First-principles data

Mn3FeCo4 (Pmm2) was studied in DFT (PBEsol), where its mean interatomic distance between cobalt and its 12 nearest neighbouring atoms equals 2.421 Å. Within r2SCAN meta-GGA, Al10Ni3CoTi2 (Amm2, orthorhombic) is found to have a mean interatomic distance between cobalt and its 12 nearest neighbouring atoms of 2.567 Å. Within r2SCAN meta-GGA, NiCo5PdMn (Amm2, orthorhombic) is found to have a mean interatomic distance between cobalt and its 12 nearest neighbouring atoms of 2.551 Å. Within r2SCAN meta-GGA, Ni2Ru2CoRh (Cm, monoclinic) is found to have a mean interatomic distance between cobalt and its 12 nearest neighbouring atoms of 2.580 Å and a mean interatomic distance between ruthenium and its 12 nearest neighbouring atoms of 2.598 Å. Rh3Co2Ru3 (Pmm2, orthorhombic) was studied in r2SCAN meta-GGA, where its mean interatomic distance between cobalt and its 12 nearest neighbouring atoms equals 2.642 Å. Cu2NiCo4Ru (Immm, orthorhombic) was studied in r2SCAN meta-GGA, where its mean interatomic distance between cobalt and its 12 nearest neighbouring atoms equals 2.536 Å. Co3CuNi (Cm) was studied in r2SCAN meta-GGA, where its mean interatomic distance between cobalt and its 12 nearest neighbouring atoms equals 2.485 Å and its mean interatomic distance between copper and its 12 nearest neighbouring atoms equals 2.493 Å. Within r2SCAN meta-GGA, Pt5PdCo2Ni4 (Imm2) (remark: doubtful: the run may have ended in a false, metastable or unconverged electronic or spin state) is found to have a mean interatomic distance between cobalt and its 12 nearest neighbouring atoms of 2.651 Å. Within DFT (PBEsol), Sn2CuCoAgNi3 (Pm, monoclinic) is found to have a mean interatomic distance between cobalt and its 12 nearest neighbouring atoms of 2.680 Å. Within DFT (PBEsol), Co6PtFe2 (C2/m, monoclinic) is found to have a mean interatomic distance between cobalt and its 12 nearest neighbouring atoms of 2.500 Å. ZnNi3Co3Ru (Fmm2, orthorhombic) was studied in DFT (PBEsol), where its mean interatomic distance between cobalt and its 12 nearest neighbouring atoms equals 2.492 Å.